At the ωB97M-V//ωB97X-D3(BJ) level, the gas-phase dissociation InBr3(thf)⁺ → InBr3⁺ + THF (thf: tetrahydrofuran) (remark: not checked against measurements) shows a dissociation energy D_0 of 2.04 eV.
At the harmonic transition-state theory on r2SCAN+rVV10//rev-vdW-DF2 level, the surface reaction AlH2(CH2CHCH2)_ads → AlH2_ads + CH2CHCH2_ads at the Al/Ni-terminated (110) surface of NiAl (remark: the same calculation in rev-vdW-DF2 missed its lab check on barriers) shows a log10 k_fwd (s⁻¹) at 200 °C of 7.3, a log10 k_fwd (s⁻¹) at 300 °C of 8.1, a log10 k_fwd (s⁻¹) at 400 °C of 8.7, a 300 °C reverse rate constant per site at unit coverages, log10(k/s⁻¹) of 10.2 and a log₁₀ of the surface reaction probability per collision from the gas phase at 300 °C of 0.0.